First-principles data

Formula  Theory  Remark  Result
amorphous hafnium silicon niobium tantalum oxide (Hf₀.₆₁Si₀.₁₇Nb₀.₁₅Ta₀.₀₇O₂.₁₁)  r2SCAN with HSE06's shift  a learned potential made the glass  computed Tauc band gap 4.49 eV; refractive index (633 nm) 2.029
amorphous Se-Te-As-Ge (25 at.% Te, 22 at.% As and 11 at.% Ge, balance Se)  r2SCAN with HSE06's shift  a learned potential made the glass; this method failed a lab check: Tauc gap, between like materials  computed Tauc band gap 1.24 eV
amorphous hafnium lanthanum silicon oxide (Hf₀.₅₂La₀.₃Si₀.₁₈O₁.₈₅)  r2SCAN+rVV10  a learned potential made the glass  material density 7.180 g/cm3; E 99.9 GPa; ⟨CN_cation⟩ 6.13; bond length averaged over all bonds 2.191 Å; energy of formation -3.62 eV per atom
amorphous Ta49Si26Mo19W6  r2SCAN  a learned potential made the glass  material density 12.65 g/cm3; mean coordination number 12.3; bond length averaged over all bonds 2.872 Å; energy of formation -0.147 eV per atom
amorphous Se-Te-Ge-Sb (25 at.% Te, 23 at.% Ge and 23 at.% Sb, balance Se)  r2SCAN  a learned potential made the glass  dielectric constant κ (static) 26.2
amorphous Zr₂₀.₅Hf₁₁.₉Si₂.₆Al₂.₂O₄₁.₄N₂₁.₃  r2SCAN+rVV10  a learned potential made the glass  material density 6.756 g/cm3; E 160 GPa; ⟨CN_cation⟩ 5.94; bond length averaged over all bonds 2.112 Å; energy of formation -2.89 eV per atom
amorphous Si₂₇.₇B₉.₂O₅₁.₁N₁₂  r2SCAN with HSE06's shift  a learned potential made the glass  computed Tauc band gap 6.19 eV; refractive index (633 nm) 1.550
amorphous silicon magnesium phosphorus oxide (Si₀.₆₆Mg₀.₁₉P₀.₁₅O₁.₈₈₅)  r2SCAN+rVV10  a learned potential made the glass  material density 2.399 g/cm3; E 64.6 GPa; ⟨CN_cation⟩ 4.11; bond length averaged over all bonds 1.687 Å; energy of formation -2.87 eV per atom
amorphous Ge40In17Te43  r2SCAN+rVV10  a learned potential made the glass  material density 5.750 g/cm3; E 36.7 GPa; mean coordination number 3.38; bond length averaged over all bonds 2.752 Å; energy of formation -0.0353 eV per atom
amorphous indium tin zirconium oxide (In₀.₃₉Sn₀.₃₅Zr₀.₂₆O₁.₈₀₅)  r2SCAN with HSE06's shift  a learned potential made the glass  refractive index (633 nm) 2.101
amorphous aluminum hafnium tantalum oxide (Al₀.₆Hf₀.₃₁Ta₀.₀₉O₁.₇₄₅)  r2SCAN+rVV10  a learned potential made the glass  material density 6.056 g/cm3; E 148 GPa; ⟨CN_cation⟩ 5.31; bond length averaged over all bonds 1.941 Å; energy of formation -3.36 eV per atom
amorphous barium aluminum silicon oxide (Ba₀.₄Al₀.₃₅Si₀.₂₅O₁.₄₂₅)  r2SCAN with HSE06's shift  a learned potential made the glass  computed Tauc band gap 5.58 eV; refractive index (633 nm) 1.676
amorphous Sb-Te-Se-Sn (29 at.% Te, 26 at.% Se and 6 at.% Sn, balance Sb)  r2SCAN with HSE06's shift  a learned potential made the glass; this method failed a lab check: Tauc gap, between like materials  computed Tauc band gap 0.744 eV
amorphous Ge35As15Se39Te11  HSE06  a learned potential made the glass  computed bandgap energy with band tails omitted 1.80 eV
amorphous La60Ta21Ti19 oxide  r2SCAN  a learned potential made the glass  dielectric constant κ (static) 23.4
amorphous Se-Ge-In (23 at.% Ge and 17 at.% In, balance Se)  r2SCAN with HSE06's shift  a learned potential made the glass; this method failed a lab check: Tauc gap, between like materials  computed Tauc band gap 1.30 eV